First-principles data

Task: estimate the GGA-PBEsol result for a neutral Zn-on-Se antisite (site 2 of 3) in Zn2SSe (space group P1) (36-atom cell) (remark: doubtful: the moment doesn't fit the electron count, so bands are partly filled on this k-mesh).
Answer: computed largest energy gap near the Fermi level 0.854 eV and computed energy of the lowest unoccupied state relative to the highest occupied state 0.000 eV

Q: What does r²SCAN give for Fe substituting for Cd in CdP2 (space group Pna21) (25% Fe)?
A: The computed largest energy gap near the Fermi level is 0.631 eV and the computed energy of the lowest unoccupied state relative to the highest occupied state is 0.631 eV.
In experiments on undoped CdP2 (phase not stated), the band gap is 1.93 eV (approximate).

Q: What does r²SCAN give for a V_B^× center in tetragonal Al3BN2P2 (space group #115) (64 atoms per supercell)?
A: The computed largest energy gap near the Fermi level is 0.428 eV and the computed energy of the lowest unoccupied state relative to the highest occupied state is 0.000 eV.

Task: estimate the RS-DDH result for Mg2CdTe3 (space group Cc).
Answer: computed largest energy gap near the Fermi level 2.914 eV and computed energy of the lowest unoccupied state relative to the highest occupied state 2.914 eV

Q: What does HSE06 give for a Br_Cl center in orthorhombic K4H3Cl (space group #65) (1 in every 8 substituted)?
A: The computed largest energy gap near the Fermi level is 4.689 eV and the computed energy of the lowest unoccupied state relative to the highest occupied state is 4.689 eV.

Q: What does GGA-PBEsol give for P substituting for O (site 1 of 2) in Ca3MoO6 (space group R-3) (1 in 24) (remark: doubtful)?
A: The computed largest energy gap near the Fermi level is 0.727 eV.

Q: What does HISS give for a Fe_Se center (site 2 of 2) in triclinic BaSc2Se4O12 (space group #2) (1 in every 8 substituted)?
A: The computed largest energy gap near the Fermi level is 3.504 eV, the computed energy of the lowest unoccupied state relative to the highest occupied state is 3.504 eV, the total spin magnetic moment of the cell is 4 μ_B and the highest spin magnetic moment among all atomic sites is 3.097 μ_B.

Q: What does HLE16 give for rhombohedral Be2CdZn2Se5 (space group #160)?
A: The computed largest energy gap near the Fermi level is 2.456 eV and the computed energy of the lowest unoccupied state relative to the highest occupied state is 2.456 eV.